Calculated properties

r²SCAN+rVV10 gives Pca21-phase ZrO₂ doped with 12.5% Y and 6.25% Ti (cation-site basis) and containing 3.12% compensating O vacancies (O-site basis) (σ = 0, Zr₂₆Y₄Ti₂O₆₂ SQS (one configuration), homogeneous P reversal through Pbcm, O anions traversing the metal planes) (remark: not checked against measurements; the polar phase is strongly distorted) a switching barrier of 134.6 meV per formula unit, an energy of the reversed state relative to the start, with the dopants left in place of 39.3 meV per formula unit and a spontaneous polarization (half the charge switched along c) of 70.5 μC/cm².
scalar-relativistic MP2 gives a neutral Ar atom interacting with a neutral Os atom in vacuum (spin treatment: unrestricted, state: lowest found) (remark: unlike r2SCAN's) a net number of unpaired spins (0.9 Å apart) of 0.00.
r²SCAN with HSE06 band edges predicts that a Cl_{As} center in ZB gallium(III) arsenide has a zero phonon line (hole capture at charge 0) of 0.91 eV, a relaxation energy (hole capture at charge 0) of 0.92 eV, a mean phonon energy (hole capture at charge 0) of 5 meV, a lower bound on the Huang Rhys factor (hole capture at charge 0) of 169.1 and a classical barrier to nonradiative capture (hole capture at charge 0) of 0.00 eV.
r2SCAN meta-GGA gives an O atom (bonded to 4 In; 2.77 Å from the defect) at interstitial H (charge -1; as H on metal; nearest metals In at 1.7 Å, In at 1.9 Å, In at 2.7 Å, In at 2.8 Å and In at 3.4 Å) in amorphous ternary oxide containing indium and zinc in a mole ratio of 1 to 1 (remark: not checked against measurements; a learned potential made the glass; usually not the lowest form at this charge; without the cell's charged background, about 0.2 eV higher per unit of positive charge; with the core hole its sign may differ) an initial-state O 1s binding-energy shift (relative to its element's mean in the defect-free film) of 0.13 eV and an initial-state O 1s binding-energy shift (relative to the same atom without the defect) of 0.20 eV.
ωB97M-V//ωB97X-D3(BJ) gives the gas-phase silylation TaCl5 + Si2Cl6 → Ta(SiCl3)Cl4 + SiCl4 a Eckart tunneling factor at the highest transition state (100 °C) of 1, a Eckart tunneling factor at the highest transition state (200 °C) of 1, a Eckart tunneling factor at the highest transition state (300 °C) of 1 and a Eckart tunneling factor at the highest transition state (400 °C) of 1.
harmonic transition-state theory on rev-vdW-DF2 gives the reaction SiH2N(C(CH3)(NCH(CH3)2))(CH(CH3)2)* → SiHN(C(CH3)(NCH(CH3)2))(CH(CH3)2)* + H* on Si-terminated CoSi2(111) (remark: this method missed its lab check on barriers) a log10 of the forward rate constant in s⁻¹ (200 °C) of 7.5, a log10 of the forward rate constant in s⁻¹ (300 °C) of 8.5, a log10 of the forward rate constant in s⁻¹ (400 °C) of 9.1 and a log10 of the backward rate constant in s⁻¹ (300 °C, per site at unit coverages) of 7.0.
rev-vdW-DF2 predicts that the reaction SiCl2* → SiCl* + Cl* on Ni-terminated δ-Ni2Si(100) (axes b < a < c) has a Si-Cl distance in the transition state (breaking bond) of 2.75 Å, a magnitude of the transition state's imaginary frequency (rigid slab) of 68 cm-1, a net Bader charge on the adsorbate in the transition state of -0.07 e and a zero-point correction to the forward barrier of -0.01 eV.
r²SCAN+rVV10 predicts that Mo:HfO₂, tetragonal P42/nmc, 6.25% cation-site substitution with 3.12% cation-site vacancies as charge compensation (no applied stress, one SQS realization with cell contents Hf₂₉Mo₂O₆₄) (remark: this method missed its lab check; the tetragonal cell is distorted, and is tetragonal only on average) has an energy relative to the polar Pca21 phase of 28.7 meV per formula unit.
HSE06 on r²SCAN geometries gives an O atom (neighbours Ga at 1.85 Å (which has 4 O), Zn at 2.07 Å (5 O), In at 2.09 Å (5 O); 2.71 Å from the defect) at an O vacancy (charge +1; the missing O was bonded to 2 In, 1 Ga and 1 Zn; nearest metals In at 2.1 Å, Zn at 2.2 Å, In at 2.4 Å, Ga at 3.0 Å and Zn at 3.1 Å) in amorphous indium gallium zinc oxide with an atomic ratio of In:Ga:Zn = 1:3:2 (remark: a learned potential made the glass; this form is never the stable one in HSE06) a net s spin on the atom (in its PAW sphere) of 0.010 electrons and a net p spin on the atom (in its PAW sphere) of 0.043 electrons.
r²SCAN+rVV10 gives rock-salt Ga₀.₇₅Sc₀.₂₅N doped with 8.33 at.% Y (cation basis) (no applied stress, one SQS realization with cell contents Ga₃₂Sc₁₂Y₄N₄₈) an effective coordination number of N of 5.7 and a mean bond length of N of 2.160 Å.
PBEsol on r²SCAN geometries gives Sn solute atom at an N lattice site near the I2 SF on (0001) of gallium(III) nitride (P6₃mc) (in the q = -1 charge state) (remark: not checked against measurements) a segregation energy (on the site nearest the fault plane, negative if bound, from the side of the polar fault on which the guest's energy is lower) of -0.025 eV.
PBE0-D3(BJ) on r²SCAN+rVV10 geometries gives the reaction Si-CH3 + HCl → Si-Cl + CH4 of one molecule with one Si-CH3 bond in hydrogenated a-SiC containing 42 atom % H (Si₄₀C₄₄H₆₀ supercell) (at one 1.88 Å bond picked for a low transition state and as typical, with the attacked Si bonded to 4 C, and the leaving C to 3 H and 1 Si at angles of 106°, 108° and 120° to the bond) (remark: not checked against measurements; the glass is a bond-switching model) an energy of the molecule beside the bond before it reacts (relative to the free gas and the empty glass) of 0.19 eV.